DFT results

| crystal | symmetry | system | method | remark | result |
|---|---|---|---|---|---|
| diiron silicide (Fe2Si) | P-3m1 | - | DFT (PBEsol) | - | density of states within about 0.4 eV of the Fermi energy 0.672 states/eV per atom; spin polarization ratio near the Fermi energy 22.58 %; largest local spin magnetic moment μ_spin 2.552 μB |
| La2YLu3O9 | P3m1 | neutral Lu on the La site (LuLa) (site 2 of 2), 60-atom supercell | DFT (r2SCAN) | doubtful: a reported test of magnetic order or of stability may not show what is said of it | greatest distance moved by any host atom 0.744 Å |
| O1-nickel(IV) oxide | - | - | r2SCANh | - | theoretical maximum gap around the Fermi energy 2.281 eV; theoretical gap between the highest occupied and lowest unoccupied levels 2.281 eV |
| Sc3Ni2Ga | P4/mmm | (110) surface, 6.7 Å film | DFT (PBEsol) | - | E_vac − EF 3.7 eV |
| In3GaAsSb3 | R3m | (11-20) facet, 8.9 Å thick film | DFT (PBEsol) | - | specific surface energy 0.4 J/m2 |
| Ta2Mn | I4/mmm | neutral Ta monovacancy (VTa), Ta-rich environment, 27 atoms per supercell | hybrid DFT (HSE06) | doubtful: it includes the strain energy of another functional's geometry | defect formation enthalpy ΔHf 5.2 eV |
| Sr2Au5Al5 | Pmmm | - | v2-sregTM | - | density of states within about 0.4 eV of the Fermi energy 0.377 states/eV per atom |
| CoRe2O8 | P-3 | neutral O monovacancy (VO) (1-fold site), 33-atom supercell | r2SCAN+rVV10 | - | density of states within about 0.4 eV of the Fermi energy 0.079 states/eV per atom; spin polarization ratio near the Fermi energy -62.31 %; M_tot per cell 9.001 μB; largest local spin magnetic moment μ_spin 2.683 μB |
| Cu3NbS2Te2 | Cmm2 | I substituting for Te, 1 in 8 | r2SCAN+D3(BJ) | - | M_tot per cell 1 μB; largest local spin magnetic moment μ_spin 0.403 μB |
| Mg2Ni3O8 | C2/m | Rh substitutional on Ni (RhNi) (site 1 of 2), sublattice concentration 1/6 | DFT (r2SCAN) | - | M_tot per cell 1 μB; largest local spin magnetic moment μ_spin 0.590 μB |
| MoSi2O6 | C2/c | neutral Cu interstitial, 36-atom cell, from the pure elements | DFT (LDA) | doubtful: it includes the strain energy of another functional's geometry | defect formation enthalpy ΔHf 1.1 eV |
| SnGe6Si | Cm | neutral Ge monovacancy (VGe) (site 10 of 12), 48-atom supercell | hybrid DFT (HSE06) | - | density of states within about 0.4 eV of the Fermi energy 0.107 states/eV per atom |
| PtPdTe2Se2 | P21/c | - | DFT (PBEsol) | - | average volume per atom 21 Å³ per atom |
| Mo2Ir3B5 | Imm2 | neutral Ir monovacancy (VIr) (4-fold site), 50-atom supercell, referenced to the pure elements | MS1 | doubtful: it includes the strain energy of another functional's geometry | defect formation enthalpy ΔHf 3.5 eV |
| Ti2NbAl9 | Immm | - | DFT (r2SCAN) | - | cell parameter a 3.821 Å; cell parameter along the b axis 8.587 Å; lattice constant c 11.47 Å |
| NbW3Mo8 | Cmmm | vanadium substitutional on Mo (next to 6 Mo and 2 Nb), doped with 12.5% vanadium | r2SCAN+D3(BJ)-ATM+SOC | - | density of states within about 0.4 eV of the Fermi energy 0.497 states/eV per atom |